DFT results

Crystal & Symmetry & Theory & Result \\
\hline
Ba1 Ca1 In4 Mg2 & R$\bar{3}$m & r²SCAN & interband ε2 (3 eV) 9.4; interband ε2 (5 eV) 3.3 \\
Al12 Ca1 Pt6 & R$\bar{3}$m & r²SCAN & interband ε2 (3 eV) 20; interband ε2 (5 eV) 7.2 \\
In7 Mg4 Zn1 & P$\bar{3}$m1 & r²SCAN & interband ε2 (3 eV) 5.9; interband ε2 (5 eV) 1.1 \\
Co1 Fe1 Hf1 Sc1 & F$\bar{4}$3m & r²SCAN & interband ε2 (0.5 eV) 18; interband ε2 (0.75 eV) 27; interband ε2 (1 eV) 35; interband ε2 (1.25 eV) 33; interband ε2 (1.5 eV) 26; interband ε2 (2 eV) 19 \\
Cr2 Ni9 W1 & P4/mmm & r²SCAN & interband ε2 (3 eV) 21; interband ε2 (5 eV) 7.5 \\
Au1 Bi2 Pd2 & P4/mbm & r²SCAN & interband ε2 (0.5 eV) 63; interband ε2 (0.75 eV) 60; interband ε2 (1 eV) 48; interband ε2 (1.25 eV) 48; interband ε2 (1.5 eV) 32; interband ε2 (2 eV) 24 \\
Ba1 Ga2 Pt1 & Cmcm & r²SCAN & interband ε2 (3 eV) 8.9; interband ε2 (5 eV) 5.3 \\
Mg2Ag6In & P42/mnm & r²SCAN & interband ε2 (3 eV) 6.3; interband ε2 (5 eV) 3.0 \\
Ba1 O8 Ta5 & P4/m & r²SCAN & interband ε2 (0.5 eV) 5.7; interband ε2 (0.75 eV) 2.8; interband ε2 (1 eV) 2.8; interband ε2 (1.25 eV) 3.1; interband ε2 (1.5 eV) 3.3; interband ε2 (2 eV) 7.6 \\
ScMg3Zr3 & P63/m & r²SCAN & interband ε2 (0.5 eV) 49; interband ε2 (0.75 eV) 51; interband ε2 (1 eV) 42; interband ε2 (1.25 eV) 33; interband ε2 (1.5 eV) 30; interband ε2 (2 eV) 25 \\
Au1 Pd1 Se4 & C2/m & r²SCAN & interband ε2 (3 eV) 7.8; interband ε2 (5 eV) 3.1 \\
Os1 Tc1 & P$\bar{6}$m2 & r²SCAN & interband ε2 (0.5 eV) 75; interband ε2 (0.75 eV) 39; interband ε2 (1 eV) 28; interband ε2 (1.25 eV) 27; interband ε2 (1.5 eV) 25; interband ε2 (2 eV) 25 \\
Rh5 Ta3 & Cmmm & r²SCAN & interband ε2 (3 eV) 24; interband ε2 (5 eV) 14 \\
Ga3 La1 Mn1 & I$\bar{4}$m2 & r²SCAN & interband ε2 (0.5 eV) 27; interband ε2 (0.75 eV) 25; interband ε2 (1 eV) 36; interband ε2 (1.25 eV) 29; interband ε2 (1.5 eV) 27; interband ε2 (2 eV) 23 \\
Al3 Ga4 Mg1 & Pmma & r²SCAN & interband ε2 (0.5 eV) 285; interband ε2 (0.75 eV) 150; interband ε2 (1 eV) 98; interband ε2 (1.25 eV) 63; interband ε2 (1.5 eV) 41; interband ε2 (2 eV) 19 \\
C2 P1 V3 & P6$_3$/mmc & r²SCAN & interband ε2 (0.5 eV) 75; interband ε2 (0.75 eV) 43; interband ε2 (1 eV) 24; interband ε2 (1.25 eV) 26; interband ε2 (1.5 eV) 25; interband ε2 (2 eV) 20 \\
Cu1 In2 Pd8 & C2/m & r²SCAN & interband ε2 (0.5 eV) 66; interband ε2 (0.75 eV) 59; interband ε2 (1 eV) 39; interband ε2 (1.25 eV) 29; interband ε2 (1.5 eV) 25; interband ε2 (2 eV) 17 \\
La6CuAg5 & Cmmm & r²SCAN & interband ε2 (0.5 eV) 37; interband ε2 (0.75 eV) 28; interband ε2 (1 eV) 21; interband ε2 (1.25 eV) 18; interband ε2 (1.5 eV) 15; interband ε2 (2 eV) 12 \\
Au1 N1 Sc4 Si1 & Cmcm & r²SCAN & interband ε2 (0.5 eV) 23; interband ε2 (0.75 eV) 33; interband ε2 (1 eV) 27; interband ε2 (1.25 eV) 20; interband ε2 (1.5 eV) 18; interband ε2 (2 eV) 18 \\
Ag4 Au1 Zn1 & Amm2 & r²SCAN & interband ε2 (0.5 eV) 119; interband ε2 (0.75 eV) 42; interband ε2 (1 eV) 32; interband ε2 (1.25 eV) 23; interband ε2 (1.5 eV) 13; interband ε2 (2 eV) 4.7 \\
Co3 Ir1 Te8 & C2/m & r2SCAN+rVV10 & interband ε2 (3 eV) 9.7; interband ε2 (5 eV) 7.3 \\
Cu1 Sc4 Zr1 & P4/mmm & r²SCAN & interband ε2 (0.5 eV) 77; interband ε2 (0.75 eV) 55; interband ε2 (1 eV) 43; interband ε2 (1.25 eV) 27; interband ε2 (1.5 eV) 18; interband ε2 (2 eV) 12 \\
Ca4 Ge3 Pt1 & Pmm2 & r²SCAN & interband ε2 (3 eV) 11; interband ε2 (5 eV) 7.0 \\
B1 Ca2 Ir1 & R3m & r2SCAN+rVV10 & interband ε2 (3 eV) 7.0; interband ε2 (5 eV) 2.9 \\
Al1 Bi1 O6 Pt1 & P$\bar{3}$1c & r²SCAN & interband ε2 (3 eV) 1.9; interband ε2 (5 eV) 5.8 \\
Ge1 Pd7 & Fm$\bar{3}$m & r²SCAN & interband ε2 (3 eV) 15; interband ε2 (5 eV) 6.5 \\
Ag4 Al1 Ga3 La2 & P$\bar{4}$m2 & r²SCAN & interband ε2 (3 eV) 7.8; interband ε2 (5 eV) 7.4 \\
Cu1 Ga1 Ti1 & Imma & r²SCAN & interband ε2 (3 eV) 11; interband ε2 (5 eV) 13 \\
NiHf2N2 & I4/mmm & r²SCAN & interband ε2 (3 eV) 7.5; interband ε2 (5 eV) 9.1 \\
Bi12 Pd4 Sr1 & Im$\bar{3}$ & r2SCAN+rVV10 & interband ε2 (3 eV) 13; interband ε2 (5 eV) 4.9 \\
Hf6 Mg1 Zr1 & Amm2 & r²SCAN & interband ε2 (3 eV) 18; interband ε2 (5 eV) 5.4 \\
Au6 Cu1 Zn5 & Cmmm & r²SCAN & interband ε2 (0.5 eV) 33; interband ε2 (0.75 eV) 27; interband ε2 (1 eV) 10; interband ε2 (1.25 eV) 5.1; interband ε2 (1.5 eV) 3.5; interband ε2 (2 eV) 4.2 \\